Calculated properties

Within the study of adsorption in HSE06 (starting from r²SCAN's structures), a (010)-oriented Ca₂CeO₄ surface in Pbam, No. 55 is found to have an adsorption energy E_ads of H at the HSE06 level of -0.22 eV.

The (010) surface of Cu2HgSiS4 in Pmn21 was studied in the study of adsorption in HSE06 (starting from r²SCAN's structures) (remark: at this coverage), where its adsorption energy E_ads of H at the HSE06 level equals 1.16 eV.